crystal, system, theory, remark, result
gaseous RhH(SiCl3)(MeCp), -, ωB97X-D3(BJ), -, dipole moment 3.61 D
gaseous IrH(SiHCl2)(hfac)(CO), hfac: hexafluoroacetylacetonate, ωB97X-D3(BJ), -, dipole moment 1.69 D
gaseous In(CH3C(O)O)Cl2, -, ωB97X-D3(BJ), -, dipole moment 3.58 D
gaseous Ti(C9H15N2)(C5H5)Cl2 (C9H15N2 has SMILES CC(C)c1cc(C(C)C)[n-]n1), "from the crystal with space group P21/c, Z = 12 per primitive cell", rev-vdW-DF2, -, dipole moment 4.91 D; mean Ti-Cl bond length 2.272 Å; mean Ti-N bond length 2.029 Å; mean Ti-C bond length 2.374 Å
gaseous Mg2(C10H18N2P)4 (C10H18N2P has SMILES CC(C)(C)c1n[n-]c(C(C)(C)C)p1), "from the crystal, s.g. P21/c, 2 f.u./primitive cell, disorder removed (ordered model)", rev-vdW-DF2, -, dipole moment 0.78 D; mean Mg-N bond length 2.060 Å
gaseous Co(CO)2(NO)(thf), name: dicarbonyl(nitrosyl)(tetrahydrofuran)cobalt, ωB97M-V without VV10//ωB97X-D3(BJ), spin-contaminated, dipole moment 5.62 D
gaseous Ni(tmeda)F2, tmeda: tetramethylethylenediamine, ωB97X-D3(BJ), -, dipole moment 6.29 D
gaseous Sc(CH3)2Br, -, ωB97X-D3(BJ), -, dipole moment 2.09 D
gaseous Nb(CH3C(O)O)Cl4, -, ωB97X-D3(BJ), -, dipole moment 3.07 D
gaseous RhH(hfac)I(CO)2, hfac: hexafluoroacetylacetonate, ωB97X-D3(BJ), -, dipole moment 4.20 D
gaseous V2(OiPr)8, "from the crystal structure (P-1, Z = 1, primitive cell)", rev-vdW-DF2, -, dipole moment 0.05 D; lowest harmonic wavenumber 17 cm-1; mean V-O bond length 1.894 Å; mean bridged V-V distance 3.206 Å
gaseous Mo((CH3)3CNH)Br3, -, ωB97X-D3(BJ), -, dipole moment 5.58 D
gaseous Ru(Si(OH)3)Cp(CO)2, -, ωB97X-D3(BJ), -, dipole moment 2.24 D
gaseous Ir(Me-amd)(SiH3)2(CO)2, "Me-amd: N,N'-dimethylacetamidinate", ωB97X-D3(BJ), -, dipole moment 5.00 D
gaseous Ir2(cod)2Cl2, "from the crystal with space group Pbca, 8 formula units per primitive cell", rev-vdW-DF2, -, dipole moment 2.93 D; mean Ir-Cl bond length 2.402 Å; mean Ir-C bond length 2.110 Å; mean bridged Ir-Ir distance 2.905 Å
isolated neutral Ta–Hg diatomic system, "lowest electronic state found, positive when Hg carries the partial positive charge", scalar-relativistic r²SCAN, -, dipole moment (1.6 Å apart) -2.85 D; dipole moment (1.8 Å apart) -1.89 D; dipole moment (2 Å apart) -1.11 D; dipole moment (2.2 Å apart) -0.57 D; dipole moment (2.4 Å apart) -0.21 D; dipole moment (2.6 Å apart) 0.02 D
gaseous V(NtBu)F3, name: (tert-butylimido)trifluorovanadium, ωB97M-V without VV10//ωB97X-D3(BJ), -, dipole moment 4.14 D
gaseous Pt(CH3CH2O)F5, -, ωB97X-D3(BJ), -, dipole moment 7.81 D
gaseous MoH3Cl, -, ωB97X-D3(BJ), -, dipole moment 1.00 D
gaseous Mo(CH2CHCH2)3(CH3), -, ωB97X-D3(BJ), -, dipole moment 1.16 D
gaseous Hf(C11H19O4)2(NMe2)2 (C11H19O4 has SMILES CC(C)(C)OC(=O)C=C([O-])OC(C)(C)C), "from the crystal with space group P-1, Z = 4 per primitive cell, hypothetical packing taken from the Ti analogue", rev-vdW-DF2, -, dipole moment 1.02 D; mean Hf-O bond length 2.144 Å; mean Hf-N bond length 2.062 Å
gaseous In2(C4H7O3)2(Me)4 (C4H7O3 has SMILES COC(=O)C(C)[O-]), "from the crystal with space group P1, 1 formula unit per primitive cell", rev-vdW-DF2, -, dipole moment 1.06 D; mean In-O bond length 2.343 Å; mean In-C bond length 2.163 Å
gaseous Zn(C13H22N)(Et) (C13H22N has SMILES Cc1c(C)c(CCN(C)C)[c-](C)c1C), "from the crystal with space group P21/c, Z = 8 per primitive cell", rev-vdW-DF2, -, dipole moment 4.11 D; mean Zn-C bond length 2.157 Å; mean Zn-N bond length 2.348 Å
gaseous SiI2(CH3)2, -, ωB97X-D3(BJ), -, dipole moment 2.39 D
"gaseous Hg2I4, the dimer of HgI2", "from the crystal with space group P42/nmc, Z = 2 per primitive cell", rev-vdW-DF2, -, dipole moment 0.00 D; lowest harmonic wavenumber 7 cm-1
gaseous Mg2(C8H11N2)2(tBu)2 (C8H11N2 has SMILES CC(C)N=Cc1ccc[n-]1), "from the crystal structure (P-1, Z = 1, primitive cell)", rev-vdW-DF2, -, dipole moment 0.00 D; lowest harmonic wavenumber 20 cm-1; mean Mg-N bond length 2.173 Å; mean Mg-C bond length 2.137 Å; mean bridged Mg-Mg distance 2.995 Å
gaseous Ti(NH2)3Cp, -, ωB97X-D3(BJ), -, dipole moment 0.11 D
gaseous Ta(CH3O)4(HCHO), -, ωB97X-D3(BJ), -, dipole moment 0.64 D
"gaseous Ru(C17H29)(C13H19) (C17H29 has SMILES CC(C)(C)c1cc(C(C)(C)C)[c-](C(C)(C)C)c1, C13H19 has SMILES C=C(C)[CH-]C1=CCC2CC1C2(C)C)", "from the crystal with space group P212121, 4 formula units per primitive cell, hypothetical packing copied from the Fe analogue", rev-vdW-DF2, -, dipole moment 1.14 D; mean Ru-C bond length 2.218 Å
gaseous Hf(CH3N(CH3)NH)Cl3, -, ωB97X-D3(BJ), -, dipole moment 5.91 D
gaseous Ta(C8H16N2)(C5Me5)(NHtBu) (C8H16N2 has SMILES C=C([N-]C(C)C)[N-]C(C)C), "from the crystal with space group P21/c, Z = 4 per primitive cell", rev-vdW-DF2, -, dipole moment 3.58 D; mean Ta-N bond length 2.035 Å; mean Ta-C bond length 2.438 Å
gaseous Pt(CH3)CpF2, -, ωB97X-D3(BJ), -, dipole moment 7.52 D